{"compound": "SnMe4 adsorbed on α-cristobalite SiO2(101) with 4.9 single silanols per nm²", "system": "coverage 0.61 per nm², intact", "method": "ωB97M-V//r²SCAN+rVV10", "remark": "the same calculation in r2SCAN+rVV10 missed its lab check", "E_ads (negative for stable adsorption) [eV]": -0.51}